Computed values

According to r²SCAN, Mn2Zn5 (C2/c, no. 15) has a C46 of -3.1 GPa.